Computed values

ZrGe2 (zirconium digermanide) (space group Cmcm) / a learned potential, quasi-harmonic to first order, on a structure that the potential relaxed and DFT didn't / axial thermal expansivity (1/c)(dc/dT) at room temperature from an ML potential: 11.3 ×10⁻⁶ K⁻¹
ZrSiO4 (space group I41/amd) / a learned potential, quasi-harmonic to first order, on a structure that the potential relaxed and DFT didn't / axial thermal expansivity (1/c)(dc/dT) at room temperature from an ML potential: 4.1 ×10⁻⁶ K⁻¹ [measured: linear thermal expansion coefficient 6.2 10⁻⁶/K (single crystal, along c, average coefficient)]
La3Te4 (space group I-43d) / a learned potential, quasi-harmonic to first order, on a structure that the potential relaxed and DFT didn't / axial thermal expansivity (1/c)(dc/dT) at room temperature from an ML potential: 14.9 ×10⁻⁶ K⁻¹
geikielite (magnesium titanate) / a learned potential, quasi-harmonic to first order, on a structure that the potential relaxed and DFT didn't / axial thermal expansivity (1/c)(dc/dT) at room temperature from an ML potential: 10.2 ×10⁻⁶ K⁻¹ [measured: linear thermal expansion coefficient 12 10⁻⁶/K (geikielite, along c, 298 K, 25 C value of fit over 23-1212 C, neutron diffraction)]
YHfZr2N4 (space group R3m) / a learned potential, quasi-harmonic to first order, on a structure that the potential relaxed and DFT didn't / axial thermal expansivity (1/c)(dc/dT) at room temperature from an ML potential: 6.5 ×10⁻⁶ K⁻¹
Ba2MgWO6 (space group Fm-3m) / a learned potential, quasi-harmonic to first order, on a structure that the potential relaxed and DFT didn't / axial thermal expansivity (1/c)(dc/dT) at room temperature from an ML potential: 9.9 ×10⁻⁶ K⁻¹ [measured: linear thermal expansion coefficient 12 10⁻⁶/K (cubic perovskite, 298 to 1473 K)]
PtAu7 (space group Fm-3m) / a learned potential, quasi-harmonic to first order, on a structure that the potential relaxed and DFT didn't / axial thermal expansivity (1/c)(dc/dT) at room temperature from an ML potential: 12.0 ×10⁻⁶ K⁻¹
La3FeO6 (space group Cmc21) / a learned potential, quasi-harmonic to first order, on a structure that the potential relaxed and DFT didn't / axial thermal expansivity (1/c)(dc/dT) at room temperature from an ML potential: 6.8 ×10⁻⁶ K⁻¹